rVV10 run on TiSn2S3Se3 (P3m1) finished: bulk modulus = 36 GPa
DFT (PBEsol) run on HgCs2GeCl6 (Fm-3m) finished: volume = 28.8 Å³ per atom
rVV10 run on Nb2HfC2 (R-3m) (remark: doubtful: it includes the strain energy of another functional's geometry) finished: enthalpy of formation = -0.67 eV per atom
OFR2 run on CuNi2Ru (P-6m2), -2.25% uniaxial deformation along [1-100] finished: near-Fermi-level density of states (DOS, window half-width ≈ 0.2 eV) = 1.077 states/eV per atom, mean magnitude of the group velocity on the Fermi surface = 3.188 10⁵ m/s
HSE06+D3(BJ) run on PNO2Br6 (C2/m) finished: theoretical Eg (direct) = 1.574 eV
DFT (PBEsol) run on AuV8 (I4/mmm) finished: theoretical electronic band gap = 0.00 eV
GAM run on In4Ga3P3As4 (R3m) finished: enthalpy of formation = -0.16 eV per atom
PET-OMAD-S (machine-learned potential) run on Zn3HfIn2 (P4/mmm) finished: bulk modulus = 74 GPa